First-principles data

compound  symmetry  system  functional  remark  result
baddeleyite-type hafnia  -  Ba–F complex (Ba_Hf–F_O), at the O site with 3 Hf neighbors (average distance 2.08 Å), spin moment 1 μB in the +2 charge state and 0 μB in the +1 charge state  HISS  such barriers missed their lab check, and real ones can be far lower  classical electron-capture energy barrier from the crossing of the configuration-coordinate curves, initial charge +2 2.40 eV
wurtzite gallium nitride  #186  Al–vacancy complex (Al_Ga–Vac_N), spin magnetic moments of 1 and 0 μB in charge states +2 and +1, respectively  DD-r²SCAN  one charge is never the lowest (negative U); the pair isn't bound at some charges; from an extrapolated curve; such barriers missed their lab check, and real ones can be far lower  classical electron-capture energy barrier from the crossing of the configuration-coordinate curves, initial charge +2 1.07 eV
3C-silicon carbide  #216  Au on the Si site (Au_Si), spin magnetic moments of 2 and 1 μB in charge states -1 and -2, respectively  r2SCAN  the spin is unsure; one charge would lose its carrier to a band; the carrier changes its orbital on the way; such barriers missed their lab check, and real ones can be far lower  classical electron-capture energy barrier from the crossing of the configuration-coordinate curves, initial charge -1 0.12 eV; Marcus electron-capture barrier, q = -1 0.12 eV
β-gallium(III) oxide  #12  C–vacancy complex (C_O–Vac_O), at O sites with 3 Ga neighbors (average 1.91 Å) and 4 Ga neighbors (average 2.01 Å), spin moment 1 μB in the +1 charge state and 0 μB in the 0 charge state, with the 0 charge state in a metastable structure  DD-r²SCAN  one charge is never the lowest (negative U); the host also self-traps holes; from an extrapolated curve; such barriers missed their lab check, and real ones can be far lower  ΔEb for hole capture, q = 0 (classical, from potential energy curves along the configuration coordinate) 1.62 eV